At the r²SCAN+rVV10 level, a neutral silicon-site vacancy (VSi) (9-fold site) in Ru2Zr3Si4 [C2/m, #12] (27-atom supercell, elemental reference states) shows a formation energy of 3.43 eV. According to PBEsol, neutral silver on the platinum site (AgPt) (site 4 of 4) in Cu2AgPt9 [P4/mmm, #123] (48-atom supercell, elemental reference states) has a formation energy of 0.34 eV. According to PET-OMat-S (machine-learned potential), a neutral Cu vacancy in ZrPtCuAl [F-43m] (32-atom cell, from the pure elements) has a formation energy of -0.01 eV. According to r2SCAN, a neutral Ba interstitial in Ba5Ga5Sn [P-6m2] (33-atom cell, from the pure elements) has a formation energy of 2.18 eV. According to rVV10, a neutral indium-site vacancy (VIn) (site 1 of 6) in In3Se2S [P3m1, #156] (36-atom supercell, elemental reference states) has a formation energy of 2.56 eV. At the PBEsol level, neutral lanthanum on the aluminum site (LaAl) in Al4RhLa2Ge2 [C2/m, #12] (36-atom supercell, elemental reference states) shows a formation energy of 1.62 eV. According to SCAN+rVV10, a neutral In vacancy in Ag9In2Ga [P4/mmm] (24-atom cell, from the pure elements) (remark: doubtful: it includes the strain energy of another functional's geometry) has a formation energy of 1.06 eV. At the SevenNet-l3i5 (machine-learned potential) level, a neutral Zn vacancy in Ni3Zn [I4/mmm] (32-atom cell, Ni-rich) shows a formation energy of 1.44 eV. According to HSE06, neutral gold on the magnesium site (AuMg) (next to 2 Au, 2 Mg and 10 Zn) in Zn3AuMg2 [Fmmm, #69] (36-atom supercell, elemental reference states) (remark: doubtful: it includes the strain energy of another functional's geometry) has a formation energy of 0.13 eV. According to r2SCAN, neutral iridium on the platinum site (IrPt) in Al3PtIrMo3 [R3, #146] (32-atom supercell, elemental reference states) has a formation energy of -0.05 eV. At the HSE06 level, neutral molybdenum on the zirconium site (MoZr) (site 2 of 2) in MoZrN2 [R-3, #148] (48-atom supercell, elemental reference states) (remark: doubtful: it includes the strain energy of another functional's geometry) shows a formation energy of 2.20 eV. At the PBEsol level, a neutral carbon-site vacancy (VC) (site 3 of 4) in TiHf5C6 [P4/mmm, #123] (48-atom supercell, elemental reference states) shows a formation energy of 0.78 eV. According to AM05, a neutral H interstitial in LaRh2ZnSi [P4/nmm] (30-atom cell, from the pure elements) (remark: doubtful: it includes the strain energy of another functional's geometry) has a formation energy of -0.02 eV. According to LDA, a neutral silver-site vacancy (VAg) (10-fold site) in Ag5F3Br2 [C2/m, #12] (30-atom supercell, elemental reference states) (remark: doubtful: it includes the strain energy of another functional's geometry) has a formation energy of 0.34 eV. At the PBEsol level, a neutral nickel-site vacancy (VNi) in NiTa [P4/mmm, #123] (Ni-rich limit, 32-atom supercell) shows a formation energy of 2.36 eV. According to PBEsol, a neutral Ga vacancy (5-fold site) in La2Pt4ZnGa3 [P-4m2] (30-atom cell, from the pure elements) has a formation energy of 2.14 eV. At the r2SCAN level, a neutral I vacancy in Na2HSI [P21/m] (40-atom cell, from the pure elements) shows a formation energy of 4.00 eV. According to PBEsol+D3(BJ), a neutral antimony-site vacancy (VSb) (8-fold site) in Mg4RbSb3 [P4/mmm, #123] (32-atom supercell, elemental reference states) has a formation energy of 3.11 eV. At the HSE06 level, a neutral B interstitial in Ba2Cu4SnSb3 [P-4m2] (30-atom cell, from the pure elements) (remark: doubtful: it includes the strain energy of another functional's geometry) shows a formation energy of 2.64 eV. At the LDA level, a neutral Ge interstitial in Nb5Ge3 [P63/mcm] (32-atom cell, Ge-rich) (remark: doubtful: it includes the strain energy of another functional's geometry) shows a formation energy of -1.63 eV. According to PBEsol+D3, a neutral chlorine-site vacancy (VCl) (next to 1 Cd and 2 Mg) in a sheet of Cd2MgCl6 (27-atom supercell, elemental reference states) (remark: doubtful: it includes the strain energy of another functional's geometry) has a formation energy of 4.19 eV. According to optB88-vdW, a neutral nickel-site vacancy (VNi) in Ni2TiSi6 [P-3m1, #164] (36-atom supercell, elemental reference states) (remark: doubtful: it includes the strain energy of another functional's geometry) has a formation energy of 1.73 eV. At the r2SCAN level, a neutral Mo-on-Cr antisite in Hf2Mo3Cr [R-3m] (24-atom cell, from the pure elements) shows a formation energy of -0.44 eV. According to MACE-MPA-0 (machine-learned potential), neutral interstitial nitrogen (N_i) in Hf5ScN5 [P-1, #2] (33-atom supercell, elemental reference states) has a formation energy of -3.55 eV.